Computed values

Formula, Symmetry, System, Method, Formation enthalpy [eV atom⁻¹], experimental value
LiNbO3-type lithium tantalate, -, -, r2SCAN meta-GGA, -2.95, "formation enthalpy -2.9418 eV/atom (hexagonal, 298 K)"
K2ZnZrSe3S, "Cm, monoclinic", -, r2SCAN meta-GGA, -1.41, -
MgTiMoO6, "P3, trigonal", -, r2SCAN meta-GGA, -2.69, -
BaCaSi, "Pnma, orthorhombic", -, r2SCAN+rVV10, -0.55, -
Pd7Au, Fm-3m, -, r2SCAN meta-GGA, -0.02, -
V2W13MoSnAs, "I4mm, tetragonal", -, r2SCAN meta-GGA, -0.04, -
Ni2OsTe6, "P-31m, trigonal", -, DFT-LDA, -0.13, -
HfV26N27, "P-6m2, hexagonal", -, r2SCAN meta-GGA, -1.35, -
Ca6Cd2As2S5, "R-3m, rhombohedral", -, r2SCAN+rVV10, -1.87, -
In30SnMoO32, "P4mm, tetragonal", -, r2SCAN meta-GGA, -1.51, -
SrBi2O4, "C2/m, monoclinic", -, r2SCAN+rVV10, -1.90, -
SnGe2F8, "P21/c, monoclinic", -, r2SCAN+rVV10, -2.44, -
FeIr, "Pm-3m, cubic", -, r2SCAN meta-GGA, -0.20, -
Ag7AuP8N16, P-4, -, r2SCANh, -0.15, -
GdAg12Cd5GaSn5Te12Se12, "P1, triclinic", -, r2SCAN+rVV10, -0.35, -
Th2N2ClF, "R-3m, rhombohedral", -, r2SCAN+rVV10, -2.76, -
CsHf3N4, "P63/mmc, hexagonal", -, r2SCAN meta-GGA, -1.55, -
Ag5Nb8O24, "P1, triclinic", -, r2SCAN meta-GGA, -2.20, -
KW6N9, "P-62m, hexagonal", -, r2SCAN meta-GGA, -0.44, -
Bi4Ge6O17Se, "P1, triclinic", -, r2SCANh, -1.55, -
La4O4NF, "P2/m, monoclinic", -, r2SCAN meta-GGA, -3.36, -
Ru9Rh6PdAu8, "P31m, trigonal", -, r2SCAN meta-GGA, 0.04, -
PbSb2(PO4)2(P2O7)2, "R-3, rhombohedral", -, r2SCAN+rVV10, -2.00, -
Tl4CdO3, R-3m, -, r2SCAN meta-GGA, -0.80, -
CaZr4Al2C3, P-3m1, -, r2SCAN meta-GGA, -0.67, -
In2(CN2)3, "P63/mcm, hexagonal", -, r2SCAN meta-GGA, 0.03, -
Zr3C2, P-3m1, no spin, r2SCAN+rVV10, -0.86, -
SrCa2GeS4, "P31, trigonal", -, r2SCAN meta-GGA, -1.90, -
CaLa2ZrO6, P21/c, -, r2SCAN meta-GGA, -3.66, -
SrIr2S4, "P21/m, monoclinic", -, r2SCANh, -1.08, -
orthorhombic perovskite NdVO3, -, -, r2SCAN meta-GGA, -3.24, -
NbIn4, Im-3m, -, r2SCAN meta-GGA, -0.01, -